Simulation summary

formula & system & theory & Voronoi spin population of the atom [electrons] & s contribution to the site's PAW-sphere spin magnetisation [electrons] & spin-up minus spin-down p occupation in the atom's PAW sphere [electrons] & d-projected spin magnetization within the atom's PAW sphere [electrons] \\
\hline
β-silicon nitride & interstitial C, charge +1, spin 1/2, about C1 symmetry, nucleus: Si with 4 N at 1.70 to 1.74 Å, 2.42 Å from the atom with the most spin & DFT-HSE06 & 0.024 & 0.007 & 0.008 & 0.007 \\